| Compound | Space group | Method | DOS within ~0.2 eV of E<sub>F</sub> [states/eV per atom] | Average band velocity magnitude at E<sub>F</sub> [10⁵ m/s] |
|---|---|---|---|---|
| MoRu | R-3m | DFT (PBE) | 1.031 | 5.451 |